DFT results

Calculations on a 2D sheet of kawazulite (Bi2SeTe2) (1L) with r2SCAN+D3(BJ) yield an E_vac − E_VBM of 5.63 eV.

Calculations on a germanium-for-gallium substitution in chalcopyrite GaLiTe2 [I-42d, #122] (site fraction 1/10) with r2SCAN yield a length of lattice vector a of 6.377 Å, a cell length c of 11.91 Å, an average distance from the impurity site to the 4 nearest atoms of 2.746 Å and a relative variation of the volume per atom of 0.770 %.

With PBEsol, we obtain for B2 RuTi (110) [Pm-3m, #221] (t_film = 12.9 Å) a surface energy σ of 2.84 J/m2.

Calculations on HfO4V [P21/m, #11] with PBE yield a heat of formation of -2.85 eV atom⁻¹.

Calculations on a neutral Te interstitial in GeSb2Te4 [R3m] (28-atom cell) with HSEsol yield a calculated electronic gap between occupied and empty levels of 0.000 eV.

With r2SCAN, we obtain for B2CoFe2Ni (110) [Fmm2, #42] (t_film = 5.3 Å) a calculated band gap of 0.00 eV.

As measured, bulk GaSb (zincblende, F-43m) has a band gap of 0.75 eV (300 K, direct). Calculations on zinc-blende GaSb (110) [F-43m, #216] (t_film = 12.8 Å) with HSE06@PBE yield a calculated band gap of 0.96 eV.

Calculations on an oxygen-for-nitrogen substitution in MoN2V [P-3m1, #164] (site fraction 1/18) with r2SCAN (remark: doubtful: it includes the strain energy of another functional's geometry) yield an energy of substitution of -1.41 eV.